TlCO2H, (001) surface slab, thickness: approx. 9 Å
functional: r2SCAN meta-GGA
E_vac − E_VBM: 6.48 eV

(100)-oriented NiCu5 surface (space group C2/m), slab thickness = 15.0 Å
functional: TASK
work function φ: 3.96 eV

La2Pt5Zn5 (space group Pmmm), neutral La vacancy (next to 10 Pt and 8 Zn), 24-atom cell, from the pure elements
functional: PET-OMat-S (machine-learned potential)
E_form: 4.39 eV

GaS2 (space group P-1)
functional: PBEsol+D3
remark: doubtful: it includes the strain energy of another functional's geometry
heat of formation: -0.54 eV/atom

Zr3In2Al (space group P4/mmm), substitutional Sn on the Al site, sublattice concentration 1/4
functional: DFT (PBEsol)
substitution energy: -0.16 eV

KAuCl4 (potassium tetrachloroaurate) (space group P2_1/c), neutral Au vacancy defect (site 2 of 2), 24 atoms/cell
functional: DFT (PBEsol)
total magnetic moment per cell: 1 Bohr magnetons
highest spin moment of any atom: 0.349 Bohr magnetons

LiNi2Si (space group Fm-3m), substitutional Ge on the Si site, sublattice concentration 1/8
functional: PET-OMAD-S (machine-learned potential)
substitution energy: 0.60 eV

Ti5Ta3C4 (space group R3m), neutral Ti vacancy (site 3 of 3), 24-atom cell
functional: r2SCAN meta-GGA
average displacement of first-nearest-neighbor atoms away from the defect site: 0.053 Å
maximum change in position of a host atom: 0.086 Å

Na2HgSnSe4 (space group I-4)
functional: r²SCAN+D3(BJ)
calculated maximum bandgap in the neighbourhood of the Fermi energy: 1.507 eV
calculated energy gap between occupied and unoccupied states: 1.507 eV

Hf3V2Se9Te (space group P3m1)
functional: BEEF-vdW
remark: doubtful
density of electronic states g(E) within roughly 0.4 eV on either side of the Fermi level: 0.423 states/eV per atom
spin polarization around the Fermi energy: -6.28 %
highest spin moment of any atom: 1.435 Bohr magnetons

NiAl7 (space group Fm-3m), neutral Al vacancy (next to 10 Al and 2 Ni), 64-atom cell, Al-rich
functional: SevenNet-l3i5 (machine-learned potential)
E_form: 0.05 eV

MoIr3 (space group P6_3/mmc), substitutional Cr on the Mo site, sublattice concentration 1/6
functional: TASK
density of electronic states g(E) within roughly 0.4 eV on either side of the Fermi level: 0.624 states/eV per atom

TiTaV2O6 (space group R3), W substituting for V (site 1 of 2), 1 in 8
functional: r2SCAN meta-GGA
a: 5.071 Å
lattice parameter c: 14.54 Å
average nearest-neighbor distance at the 6-coordinate dopant site: 2.120 Å
per-atom volume change ΔV/V_0: -0.187 %

Hf6C (space group P-31m), neutral C vacancy defect, C-rich limit, 28-atom supercell
functional: DFT (PBEsol)
E_form: 1.73 eV

alpha-BaZrP2O8 (space group C2/m), neutral O interstitial, 36-atom cell
functional: HSE06 hybrid DFT
calculated maximum bandgap in the neighbourhood of the Fermi energy: 5.132 eV
calculated energy gap between occupied and unoccupied states: 5.132 eV

Al3PAs2 (space group Pm), Te substituting for P (site 1 of 2), 1 in 8
functional: MACE-MPA-0+D3(BJ) (machine-learned potential)
substitution energy: 0.52 eV